| Crystal | Space group | Case | Functional | Remark | Result |
|---|---|---|---|---|---|
| boron arsenide (BAs) | F-43m | substitutional Fe on the B site at the As-core 90° Shockley partial, Burgers vector 1/6⟨112⟩, line along ⟨110⟩, glide plane (111), core structure: glide set, with the double-period reconstruction, one defect per 13.5 Å of line | HSE06 on r²SCAN geometries | the same calculation in r2SCAN missed its lab check in Si; the core shifts or is rebuilt, so it depends on the defects' spacing; includes the potential of a charged line, which depends on the cell | binding energy to the dislocation, positive if they attract, Fermi level 46% of the way up the gap, charge -2 at the core and -1 in the bulk 2.79 eV; dislocation binding energy of the defect with charge -2, positive if attractive 3.91 eV |
| Ge(100)-(2×1), with one OH and one H on each dimer, and every OH on the same side of the row | - | reaction O-H* + SiCl4 → O-SiCl3* + HCl (first ligand exchange), 1.28 nm² cell | transition-state theory on ωB97M-V//r²SCAN+rVV10 with a CCSD(T) cluster correction | r2SCAN+rVV10 missed its lab check on barriers; this method's largest rise lies between other states | log10 of the rate constant in s⁻¹ from the adsorbed state at 300 °C 10.7; log10 of the rate constant in s⁻¹ from the adsorbed state at 400 °C 11.1 |
| m-hafnia | - | Ti_Hf–H_i, spin-polarized, total moment 0 μB at charge state +1 and 1 μB at charge state 0, not the lowest-energy structure but a metastable one at charge state +1 | HSE06 hybrid DFT | such barriers missed their lab check, and real ones can be far lower | electron capture barrier E_b (classical, CCD, initial charge state q = +1) 0.45 eV; E_b (Marcus), electron capture, q = +1 0.46 eV |
| bixbyite indium(III) oxide | - | N_O–V_In, charge +1, spin 1/2, on the In site with 6 O at a mean 2.19 Å, about C1 symmetry, nucleus: In with 6 O at 2.12 to 2.30 Å, 3.04 Å from the atom with the most spin | PBEsol on HSE06 geometries | this charge is never the stable one; the isotropic part lacks core polarization | isotropic part of the ¹¹⁵In hyperfine interaction 118 MHz; anisotropic ¹¹⁵In hyperfine interaction constant b (A∥ = a + 2b) 6.29 MHz |